Q: What does PBE give for TiTaSi4 (#22) (pressurized to 8 GPa)?
A: The lattice parameter a is 4.742 Å, the lattice parameter b is 8.171 Å, the lattice parameter c is 8.536 Å, the crystal density is 6.851 g cm⁻³, the average nearest-neighbour interatomic distance is 2.518 Å and the d_min(Ti–first shell) is 2.546 Å.

Experiment gives GaN (wurtzite, P63mc) at ambient pressure a band gap of 3.42 eV.
Q: What does HSEsol give for GaN (P63/mmc) (at 1.5 GPa)?
A: The computed VBM–CBM gap is 2.29 eV.

Task: estimate the PBEsol result for VRuSi (#216).
Answer: atomic volume 15.2 Å³ per atom

Q: What does LDA give for a nanosheet of InGaTe3 (remark: doubtful)?
A: The electron affinity χ is 5.29 eV.